DFT results

TaWMoN3 (P3m1) was studied in DFT-LDA, where its density of states within about 0.4 eV of the Fermi level equals 0.463 states/eV per atom.